First-principles data

r2SCAN+rVV10 run on TcReTe₄ (P1̄) finished: formation energy per atom = -0.20 eV/atom
r2SCAN+U run on BaSr3FeO5 (Cmcm) finished: formation energy per atom = -2.67 eV/atom
r2SCAN meta-GGA run on SrPdZn (Pnma) finished: formation energy per atom = -0.57 eV/atom
DFT (PBE) run on In₂ZnS₄ (Imma) finished: formation energy per atom = -0.57 eV/atom
DFT (PBE) run on YPtP (P63/mmc) finished: formation energy per atom = -1.37 eV/atom
HSE06 hybrid DFT run on scheelite-type ThGeO₄ finished: formation energy per atom = -2.88 eV/atom
r2SCANh run on MgLi₂S₂ (P4̄m2) finished: formation energy per atom = -1.53 eV/atom
r2SCAN+rVV10 run on ThCsBrCl₄ (Pnma) finished: formation energy per atom = -2.43 eV/atom
DFT (PBE) run on InSrLiP₂ (P2₁/c) finished: formation energy per atom = -0.79 eV/atom
r2SCAN meta-GGA run on NiTiZr (Cmcm) finished: formation energy per atom = -0.30 eV/atom
r2SCAN meta-GGA run on Cu₁₀Te₄S₁₃ (Cm) finished: formation energy per atom = -0.20 eV/atom
r2SCAN meta-GGA run on MgZn3Se4 (Pmn21) finished: formation energy per atom = -0.99 eV/atom
r2SCAN meta-GGA run on RbI₇ (R3m), spin-paired calculation finished: formation energy per atom = -0.35 eV/atom
DFT (PBEsol) run on Fe₄ThYGe₄ (P4/mmm) finished: formation energy per atom = -0.53 eV/atom
r2SCAN meta-GGA run on Pt₄KP (P1̄), spin-paired calculation finished: formation energy per atom = -0.30 eV/atom
HSE06 hybrid DFT run on LiF (Fm3̄m) finished: formation energy per atom = -3.06 eV/atom [measured: formation enthalpy -3.16 eV/atom (298 K)]
DFT (PBE) run on NbRbO₃ (P1̄) finished: formation energy per atom = -2.51 eV/atom
HSE06 hybrid DFT run on LaZnNS (Cmc21) finished: formation energy per atom = -1.28 eV/atom
r2SCAN+rVV10 run on C₃H₄Se₂ (P1̄) finished: formation energy per atom = 0.20 eV/atom
HSEsol run on Pt₃Rb₂Se₄ (Fmmm) finished: formation energy per atom = -0.84 eV/atom
DFT (PBE) run on Co₄Y₅C₈Cl₂ (Amm2) finished: formation energy per atom = -0.64 eV/atom
r2SCAN+U run on CoKO₂ (Pca2₁) finished: formation energy per atom = -1.40 eV/atom
r2SCAN meta-GGA run on Rb2NbOBr5 (I4mm) finished: formation energy per atom = -1.76 eV/atom
r2SCANh run on KTi2(BO3)3 (P63/m) finished: formation energy per atom = -2.83 eV/atom